Computed values

rev-vdW-DF2 predicts that the (100) face of matlockite-type PbFBr (10.4 Å film) has an electron affinity of 3.38 eV.

DFT (PBE) predicts that a (110) slab of YSc2N3 (about 9 Å thick ({100} on the underlying cubic axes), with Ga for the outermost Y) has an electron affinity of 4.00 eV.

PBE+D3(BJ) predicts that a 2D sheet of Ge2CO2 (space group I-4m2) (2 layers) has an electron affinity of 5.95 eV.

DFT (PBE) predicts that the (11-20) face of lanthanum yttrium oxide (space group P3m1) (5.7 Å film) has an electron affinity of 1.40 eV.

r²SCAN+rVV10 gives a 2D sheet of Ge2Bi2Se5 (space group P-3m1) (2 layers) an electron affinity of 4.80 eV.

DFT (PBEsol) predicts that the (010) surface of AgCuS (space group Cmcm) (13.5 Å film) has an electron affinity of 4.60 eV.

DFT (r2SCAN) gives a sheet of Sb2Se3 an electron affinity of 4.75 eV.

HSE06@PBE predicts that the (110) surface of chalcopyrite AgGaS2 (space group I-42d) (4.1 Å film) has an electron affinity of 3.63 eV.